Calculated properties

normal O site near the interface of an amorphous HfO₂ film on amorphous InGaZn₄O₇ (2.7 Å into the amorphous InGaZn4O7 from interface 1, total charge +1, reaction: O-H → H on another O, sought towards the channel's middle) was studied in r²SCAN + transition-state theory with a kT/h prefactor (remark: one path at one site in one model; not checked against measurements), where its log10 of the ZPE-corrected forward rate constant in s⁻¹ at 125 °C equals 9.6, its log10 of the ZPE-corrected forward rate constant in s⁻¹ at 400 °C equals 11.2, its common logarithm of the zero-point-corrected back-reaction rate in s⁻¹ at 125 °C equals 10.1 and its common logarithm of the zero-point-corrected back-reaction rate in s⁻¹ at 400 °C equals 11.5.

Within r2SCAN, an O atom (of a hydroxyl; neighbours Ga at 1.92 Å (which has 4 O), In at 2.21 Å (5 O); H at 0.992 Å; 0.99 Å from the defect) at interstitial H (charge -1; as a hydroxyl; nearest metals Ga at 2.5 Å, Zn at 2.7 Å, In at 2.8 Å, In at 3.1 Å and In at 3.1 Å) in a-InGaZnO₄ at a low density of 4.75 g/cm³ (remark: not checked against measurements; a learned potential made the glass; metals trap two of the electrons, and in HSE06 such forms are almost never as stable as charge +1; includes a lasting rearrangement of the glass; without the cell's charged background, about 0.2 eV higher per unit of positive charge; with the core hole its sign may differ) is found to have an initial-state O 1s binding energy relative to the average for oxygen in the defect-free film of 0.81 eV and an O 1s BE shift (initial state only, same atom, defective minus pristine) of 0.74 eV.

SiHOH(a) → OH(a) + SiH(a) on the (110) face of CsCl-prototype RuSi terminated by both Ru and Si was studied in harmonic transition-state theory on rev-vdW-DF2 (remark: this method missed its lab check on barriers), where its log₁₀ of the forward rate constant k_f (s⁻¹) at 200 °C equals 0.1, its log₁₀ of the forward rate constant k_f (s⁻¹) at 300 °C equals 2.2, its log₁₀ of the forward rate constant k_f (s⁻¹) at 400 °C equals 3.7 and its lg(k_rev/s⁻¹) at 300 °C, site-normalised, unit coverages equals 9.4.

The reaction Si-CH3 + H2S → Si-SH + CH4 of one molecule with one Si-CH3 bond in hydrogenated amorphous silicon carbonitride (SiCN:H) with 39% H (modelled as Si36N22C28H54) (at one 1.87 Å bond picked as typical, with the attacked Si bonded to 1 H and 3 C, and the leaving C to 3 H and 1 Si at angles of 105°, 113° and 114° to the bond) was studied in r²SCAN+rVV10 (remark: this method missed its lab check on reaction energies; the glass is a bond-switching model), where its reaction free energy ΔG (T = 25 °C, p = 1 bar for each gas, byproduct desorbed into the gas) equals -0.73 eV, its reaction free energy ΔG (T = 400 °C, p = 1 bar for each gas, byproduct desorbed into the gas) equals -0.67 eV and its reaction free energy ΔG (T = 900 °C, p = 1 bar for each gas, byproduct desorbed into the gas) equals -0.58 eV.

The band of the Si-O stretch of O bonded to Hf and Si (mixed with the symmetric Hf-O stretch of O bonded to Hf and Si; motion of the slab's own bonds; the higher in wavenumber of 2 such; one mode per cell) at the reacting site before the step O-H* + (O)2HfCl2* → (O)3HfCl* + HCl (earlier: HfCl4 binds at O-H and loses Cl as HCl, then the grafted group loses Cl as HCl to another O-H) on amorphous SiO₂ with a surface OH density of 4.1 nm⁻² (computational cell 1.5 nm² in area) was studied in r²SCAN+rVV10 (remark: one small patch, and a learned potential made the glass), where its avg. bond length (stretching bonds) equals 1.597 Å, its Cartesian interatomic force constant along the bond equals 27.8 eV/Å² and its portion of the band attributable to the stated motion equals 54 %.

Within optB88-vdW//rev-vdW-DF2, the reaction Ru(C2H5)Cp(CO)2(g) + 7 HCOOH(g) → Ru(s) + 16 CO(g) + 12 H2(g) (remark: this method missed its lab check, putting depositions too far uphill) is found to have a reaction energy from total electronic energies of 17.82 eV, a Gibbs reaction energy at 200 °C, all gases at 1 bar each of 1.43 eV, a Gibbs reaction energy at 300 °C, all gases at 1 bar each of -1.33 eV and a Gibbs reaction energy at 400 °C, all gases at 1 bar each of -4.09 eV.

Interstitial F in m-zirconium(IV) oxide (spin-polarized, total moment 2 μB at charge state +1 and 1 μB at charge state 0, not the lowest-energy structure but a metastable one at charge state 0) was studied in DD-r²SCAN (remark: the same atoms are lower as another defect; from an extrapolated curve; such barriers missed their lab check, and real ones can be far lower), where its classical e⁻ capture barrier (CCD curve crossing, q_initial = +1) equals 1.86 eV and its activation barrier for capture of an electron at charge +1, Marcus model equals 2.00 eV.

Within ωB97M-V//ωB97X-D3(BJ), gaseous Zn(SiH3)2 (name: bis(silyl)zinc) (remark: not checked against measurements) is found to have a vertical IE of 8.86 eV, an adiabatic ionization potential of 8.32 eV, an EA_ad of 0.42 eV and an anion vertical electron detachment energy (VEDE) of 1.09 eV.

Within r²SCAN+rVV10, β-Si3N4(0001) with 6.0 NH2 and 6.0 NH per nm², after adsorbing 2.7 HF per nm² (1.50 nm² cell) is found to have a ⟨q_Bader⟩ before modification, surface Si sites taking up 1 added F of 3.22 e, a mean QTAIM (Bader) atomic charge of surface Si in the modified surface, 1 added F attached of 3.26 e, a mean d(Si–N) of intact back bonds, pre-modification, surface Si receiving 1 added F of 1.723 Å and an average length of the unbroken Si–N back bonds after surface modification, for surface Si atoms with 1 added F attached of 1.706 Å.

The reaction butanal → butanal* (bound by its C and its O) on amorphous MoO₃ slab with a surface OH density of 4.1 per nm², modeling the native oxide on molybdenum (10 Pa gas pressure, 1.46 nm² cell) was studied in transition-state theory on r²SCAN+rVV10 (remark: this method missed its lab check on sticking probabilities; a lower path may exist; one patch of a glass that a learned potential made; with estimated vibrations), where its log10(A / s⁻¹) for the reaction from the adsorbed state at 250 °C equals 11.8 and its log10 of the rate constant from the adsorbed state in s⁻¹ at 250 °C equals 0.3.

Within rev-vdW-DF2, the reaction AlH2* + CuI* → AlH2I* + Cu* on Cu(111) (remark: this method puts whole depositions too far uphill) is found to have a reaction energy relative to isolated adsorbed species, without coadsorbate interactions of -0.01 eV.

Nitrogen atoms inserted at random interstitial positions in titanium disilicide (TiSi₂) (Fddd) (c = 6.2/100 per lattice site) was studied in LDA on PBEsol geometries, where its electronic density of states at the Fermi energy, N(E_F) equals 0.38 states/(eV atom).

Within CCSD(T)//ωB97X-D3(BJ), the gas-phase dissociative electron attachment e⁻ + AlCl(NH2)2 → Al(NH2)2 + Cl⁻ (remark: not checked against measurements) is found to have a 0 K thermochemical limit for the reaction of 1.72 eV.

an O vacancy in amorphous Ga-Zn oxide (Ga:Zn = 2:1) (mean over 4 sites with 2 Ga + 2 Zn around the O site) was studied in HSE06 (remark: a learned potential made the glass; not checked against measurements; the RPA puts such levels lower in energy), where its charge-state transition level (2+/0) under the CBM equals 0.40 eV, its (+2/0) charge transition level below the conduction band minimum, after any downhill hop in each charge state equals 0.23 eV and its trap depth of ε(+2/0) below the CBM, no hop between the two charge states equals 0.40 eV.

a single O atom inserted into amorphous Ru₇₀Ta₃₀ (in one cell, at the most stable site, with nearby atoms Ta 2.05, Ta 2.08, Ru 2.11, Ta 2.27, Ru 2.35 Å away) was studied in r2SCAN (remark: a learned potential made the glass), where its q_Bader(O) equals -1.24 e, its O partial volume (approx.) equals 4.4 Å^3 and its displacement of the most displaced host atom (Ta) equals 0.71 Å.

Within HSE06-D3(BJ)//r²SCAN+rVV10, the reaction O-H* + MoOCl4 → O-MoCl4(OH)* on 4H-SiC(0001) with each outermost Si atom capped by a single OH (0.98 nm² of surface per supercell) (remark: r2SCAN+rVV10 missed its lab check on barriers; a lower path may exist; on the hexagonally stacked one of this polytype's two terraces) is found to have an E_TS relative to the separated reactants of 0.75 eV.

an N dangling bond bonded to two Ga and one Al, close to the interface of Si₃N₄ on polar Al₀.₂₅Ga₀.₇₅N faces (1.0 Å into the Al0.25Ga0.75N from interface 2, the N face, (000-1), of Al0.25Ga0.75N against Si3N4, total charge +1, reaction: N-H + H on an anion → bare N + H2) was studied in HISS (remark: one path at one site in one model; the bonds that change differ from those named; the H2 is bound to the site; a doubtful saddle; no saddle lies above both ends; more than one step, with one saddle converged; a lower spin state wasn't relaxed; not checked against measurements), where its transition state energy (E_TS) with respect to the isolated neutral DB, gaseous H₂ and a hole at the Al₀.₂₅Ga₀.₇₅N valence band edge equals -0.92 eV.

Within rev-vdW-DF2, CH₃C(CH)NH₂ adsorbed on the Si-terminated CoSi₂(111) surface is found to have a shortest adsorbate-to-substrate C–Si bond distance of 1.86 Å, a shortest adsorbate-to-substrate C–Co bond distance of 2.17 Å, a longest C-C bond length in the adsorbate of 1.50 Å and a C-N bond length of the adsorbed species of 1.33 Å.

Within r²SCAN with semicore states, an O atom (bonded to 1 In and 2 Ga at 1.83 to 2.10 Å) in amorphous In-Ga oxide (In:Ga = 1:1) (defect-free, quenched sample 4) (remark: such values missed their lab check; a learned potential made the glass) is found to have a ¹⁷O quadrupole coupling C_Q (eQV_zz/h) of 6.34 MHz.

3.0×10²¹ cm⁻³ Al-doped SiC (polytype 4H, P63mc, C-site dopant fraction 6.25%) (charge-neutral periodic doping, hexagonal site bonded to 4 silicon atoms, cell fixed to the undoped r2SCAN lattice, dopant site symmetry 3m, no spin-orbit interaction) was studied in TASK on r²SCAN geometries (remark: not checked against measurements; another form is close in energy, and other methods may prefer it), where its band velocity relative to the undoped band's (corrected for the array's band folding, valence band, at the level that one hole per dopant would reach) equals 0.76, its Bloch spectral weight retained by the unfolded valence band at the level corresponding to one hole per dopant equals 64 %, its share of the band on Al (valence band, at the level that one hole per dopant would reach) equals 0.2 % and its share of the band on the replaced atom before doping (valence band, at the level that one hole per dopant would reach) equals 4.6 %.

One H2 molecule in amorphous Si₄₀O₇₀ (SiOₓ, x = 1.75) (passing through a ring of 10 Si and 9 O at one periodic cell's bottleneck, centred 2.15 Å from the nearest atom of the undisturbed structure, closest contact 2.30 Å between H of the gas and O of the glass) was studied in PBE0-D3(BJ) on r²SCAN+rVV10 geometries (remark: not checked against measurements; the glass is a bond-switching model), where its gas permeation barrier, taken as the maximum insertion energy along the easiest path through the glass with respect to the free gas equals 0.35 eV and its activation energy for diffusion, from the most stable site to the top of the easiest path through the glass equals 0.50 eV.

Within scalar-relativistic PBE0, an isolated neutral Mg–Sn atom pair (zero of energy at infinitely separated atoms, lowest electronic state obtained) (remark: not checked against measurements) is found to have an interaction energy at a separation of 1.1 Å of 67.77 eV, an interaction energy at a separation of 1.2 Å of 45.23 eV, an interaction energy at a separation of 1.3 Å of 31.07 eV, an interaction energy at a separation of 1.4 Å of 21.72 eV, an interaction energy at a separation of 1.5 Å of 15.33 eV and an interaction energy at a separation of 1.6 Å of 10.80 eV.

the reaction cyclo[C(CHCH2)CHCHCHCH]* + O* → cyclo[C(CHCH)CHCHCHCH]* + OH* on Mo(110) was studied in r²SCAN+rVV10//rev-vdW-DF2 (remark: not checked against measurements), where its reaction energy relative to isolated adsorbed species, without coadsorbate interactions equals 0.72 eV.

Within r2SCAN, F in fcc Rh at the Σ = 11 symmetric tilt boundary, GB plane (113), rotation axis [1-10] (1 solute atom per 0.84 nm²) (remark: not checked against measurements) is found to have an E_seg^FS (substitutional site in bulk Rh → as-cleaved surface site, negative = bound) of -3.33 eV.